When SrMnNb2N4 (Cmcm) is calculated with r2SCAN, the D(E$_{F}$) is 0.092 per eV per atom. When ClHIPa (R3m, no. 160) is calculated with r²SCAN+rVV10, the D(E$_{F}$) is 0.054 per eV per atom. We ran r2SCAN on BaMgAu2Al2 (P-3m1) and found that its D(E$_{F}$) is 0.35 per eV per atom. We ran r2SCAN on Au$_{6}$InZr (C2/m, no. 12) and found that its D(E$_{F}$) is 0.23 per eV per atom. We ran r2SCAN on Zr3GaAl3 (C2/m) and found that its D(E$_{F}$) is 0.44 per eV per atom. When Ca$_{5}$Mg (P4/mmm, no. 123) is calculated with r2SCAN, the D(E$_{F}$) is 1.06 per eV per atom. When AuBa$_{2}$Sn (P4/mmm, no. 123) is calculated with r2SCAN, the D(E$_{F}$) is 0.58 per eV per atom. When NiSe$_{4}$Zr$_{2}$ (Cm, no. 8) is calculated with r2SCAN, the D(E$_{F}$) is 0.036 per eV per atom. We ran r2SCAN on CoPd2Se4 (C2/m) and found that its D(E$_{F}$) is 0.43 per eV per atom. When AsGaLa$_{4}$Se$_{2}$ (P2/m, no. 10) is calculated with r²SCAN+rVV10, the D(E$_{F}$) is 0.29 per eV per atom. We ran r2SCAN on Mg2Pt5ZnB2 (P4/mbm) and found that its D(E$_{F}$) is 0.31 per eV per atom. When BiMg$_{4}$ (I4/m, no. 87) is calculated with r2SCAN, the D(E$_{F}$) is 0.33 per eV per atom. We ran r2SCAN on Ru$_{3}$Ta$_{2}$Ti (P4/mmm, no. 123) and found that its D(E$_{F}$) is 0.81 per eV per atom. We ran r2SCAN on Al$_{2}$Sc$_{3}$Zn (P4/mmm, no. 123) and found that its D(E$_{F}$) is 0.50 per eV per atom. When Zr4InC3 (P63/mmc) is calculated with r2SCAN, the D(E$_{F}$) is 0.21 per eV per atom. We ran r2SCAN on PdRh$_{4}$Ru$_{2}$ (R$\bar{3}$m, no. 166) and found that its D(E$_{F}$) is 1.00 per eV per atom.